{"formula": "TaGe", "sg": "P213", "case": "(001) surface, 12.7 Å film", "xc": "MS-B86bl", "remark": "doubtful: it includes the strain energy of another functional's geometry", "surface energy γ [J m⁻²]": 2.0}
{"formula": "B5SbAs4(11-20) surface", "sg": "R3m", "case": "3.4 Å thick layer", "xc": "vdW-DF-C09", "E_vac − E_CBM [eV]": 4.1}
{"formula": "ReO3", "sg": "P6/mmm", "case": "(10-10) surface, 6.2 Å film", "xc": "PBEsol", "average DOS within approximately ±0.2 eV of the Fermi level [states/eV per atom]": 0.321}
{"formula": "VW2Si6", "sg": "I4/mmm", "case": "(110) surface, 9.0 Å film", "xc": "PBEsol", "surface energy γ [J m⁻²]": 2.5}
{"formula": "La2Rh3Zn", "sg": "R-3m", "case": "Zn-site Cu, substitution level 1/4", "xc": "r²SCAN+SOC", "average DOS within approximately ±0.4 eV of the Fermi level [states/eV per atom]": 0.476}
{"formula": "Na2CdBrCl3", "sg": "Amm2", "xc": "PET-OMAD-S (machine-learned potential)", "G_VRH [GPa]": 9.27, "Young's modulus E in the Hill approximation [GPa]": 23.56, "ω_max(Γ) of the simulation cell [cm^-1]": 206.4, "enthalpy of mixing ΔH_mix from the Cmmm end members Na2CdBr4 and Na2CdCl4 [meV per atom]": -4.373, "Poisson's ratio (Voigt–Reuss–Hill average)": 0.271, "polycrystalline longitudinal sound velocity [km s⁻¹]": 3.042}
{"formula": "ilmenite-type zinc metastannate", "sg": "R-3", "case": "Sn-site Se, substitution level 1/8", "xc": "r2SCAN", "cell parameter a [Å]": 5.282, "c [Å]": 14.17, "average bond length at the dopant site (6 nearest neighbors) [Å]": 2.118, "relative change in volume per atom [%]": 0.133}
{"formula": "HfFe2Ni3", "sg": "Imm2", "xc": "HSE06", "net magnetic moment μ [μB per atom]": 1.3}